Computed values

derived from the RPA on the spins' coupling (on r2SCAN+U's orbitals) run on tetragonal Co2 Li2 Na4 O5 in P42/mnm finished: RPA stabilization energy of the lowest antiferro- or ferrimagnetic order over FM = 110 meV per magnetic atom